Compound & Symmetry & System & Functional & Remark & Result \\
\hline
Sc2SnTe & R3m & - & revTPSS & - & DOS near E_F (about ±0.2 eV) 0.560 states/eV per atom; avg. Fermi velocity v_F 3.111 10⁵ m/s \\
Pb2SrS3 & P-3m1 & - & PBEsol & - & enthalpy of formation -1.10 eV/atom \\
HgZnTe2 & I-42d & at a pressure of 3 GPa & N12 & - & lowest zone-centre optic mode frequency (negative when imaginary) 25.43 1/cm \\
VPd & Pmma & -0.75% uniaxial strain along [100] & PBEsol & - & atomic volume 13.6 A^3/atom \\
Cu2TeI2Br4 & P-1 & - & vdW-DF2 & - & electron effective mass m* 0.49 m_0 \\
Ga3VO7 & R3m & under biaxial strain of -1% in the (11-20) plane & GFN1-xTB (tight binding) & - & atomic volume 11.8 A^3/atom \\
CaMg2PdPt & Cmcm & - & PET-OMat-S (machine-learned potential) & - & arithmetic mean of the Voigt and Reuss shear moduli 21.50 GPa; Hill-averaged Young's modulus 58.11 GPa; frequency of the highest optical mode at Γ in the computed cell 324.5 1/cm; ΔH_mix relative to CaMg2Pt2 (I4/mmm) and CaMg2Pd2 (I4/mmm) 0.720 meV per atom; Poisson's ratio (Voigt–Reuss–Hill average) 0.351; longitudinal wave velocity of the polycrystalline aggregate 3.912 km s⁻¹ \\
NbNiGe & I4/mmm & - & LDA & - & DOS near E_F (about ±0.2 eV) 0.708 states/eV per atom \\
In3Al4P7 & R3m & - & r2SCAN & - & calculated direct band gap 2.208 eV \\
Ca4Cl3FAt4 & I-42m & - & r²SCAN+D3(BJ) & - & atomic volume 30.0 A^3/atom \\
BeAg2GeTe4 & I-42m & - & r2SCAN & - & crystal density 5.807 g/cc; mean nearest-neighbor separation 2.580 Å; lattice constant a 5.941 Å; c 13.09 Å; average distance between Ag and its 4 nearest neighbours 2.758 Å \\
TiNbO4 & I-4m2 & uniaxial [001] strain of -2% & PBEsol & - & lattice constant a 3.920 Å; c 9.376 Å; crystal density 4.720 g/cc; mean nearest-neighbor separation 1.989 Å; minimum first-shell coordination distance d_min of Ti 1.989 Å; maximum distance from Ti to its first-shell neighbors 1.999 Å \\
VMoGe4 & C2/m & - & SevenNet-0 (machine-learned potential) & - & atomic volume 15.2 A^3/atom \\
Ti2CuPd5 & I4/mmm & - & HSEsol & - & atomic volume 14.2 A^3/atom \\
CaPdO3 & R-3 & - & PET-OMat-S (machine-learned potential) & without LO-TO splitting & highest Γ-point phonon frequency 620 1/cm \\
HgZnSSe & P3m1 & under biaxial strain of +1% in the (0001) plane & ωB97X & - & calculated direct band gap 5.006 eV \\
ZrTiN2 & P-6 & - & HSE06 & doubtful: it includes the strain energy of another functional's geometry & enthalpy of formation -1.44 eV/atom \\
CGeSi3 & R3m & - & PET-OMat-S (machine-learned potential) & - & enthalpy of formation 0.35 eV/atom \\
ScAlN2 & P4/nmm & - & PBEsol & doubtful: the gap is so narrow that the bands may be crossed or inverted & calculated direct band gap 0.145 eV \\
CaAg2SiS4 & I-42m & - & HSE06 & - & calculated E_gap 2.88 eV \\
PtCuAl6 & P4/mmm & - & PBEsol & without LO-TO splitting & highest Γ-point phonon frequency 349 1/cm \\
Be3CdS2Se2 & R3m & keeping the Be3ZnS2Se2 lattice & DD-r²SCANH & - & calculated E_gap 2.47 eV \\
HfZrO4 & Pmn2_1 & - & r2SCAN & - & calculated E_gap 3.67 eV \\
KRb3Br3ClF4 & Amm2 & - & SevenNet-l3i5 (machine-learned potential) & - & compression modulus 16 GPa \\
In2GaAlSb2As2 & P1 & - & HSE06 & - & calculated E_gap 0.88 eV \\
Ba2ZnO3 & Cmc2_1 & - & HSE06 & - & calculated direct band gap 3.427 eV \\
tetragonal PbTiO3 & P4mm & -1% uniaxial strain along [100] & r2SCAN & - & lowest zone-centre optic mode frequency (negative when imaginary) 99.41 1/cm \\
GeSi10C & P3m1 & under biaxial strain of -3% in the (0001) plane & GFN1-xTB (tight binding) & - & strain energy 23.61 meV per atom; mean biaxial stress (tension positive) -6.163 GPa \\
LiAgB2O4 & I-4 & - & r2SCAN & without LO-TO splitting & highest Γ-point phonon frequency 957 1/cm \\
SnSi3 & Cmcm & under biaxial strain of -0.75% in the (100) plane & WC & - & DOS near E_F (about ±0.2 eV) 0.192 states/eV per atom \\
NbInGa & Cmcm & - & PBEsol & without LO-TO splitting & highest Γ-point phonon frequency 231 1/cm \\
TiSiC2 & P-4m2 & uniaxial [001] strain of +1% & r2SCAN & without LO-TO splitting & highest Γ-point phonon frequency 825 1/cm \\